First-principles data

rhombohedral Ca2NCl (#166); r²SCAN; wavenumber ν̃ of the most intense IR line 318 cm-1; intensity of the strongest IR band 2006 km/mol; total IR intensity 2761 km/mol; frequency of the highest polar LO mode 519 cm-1